{"compound": "SnSiO3", "space_group": "R-3", "method": "r²SCAN+rVV10", "B/G ratio": 1.20, "longitudinal speed of sound [km/s]": 4.86, "shear wave velocity [km/s]": 3.06, "average sound speed v_avg [km/s]": 3.36, "Debye temp. [K]": 423, "κph,min [W/mK]": 1.1}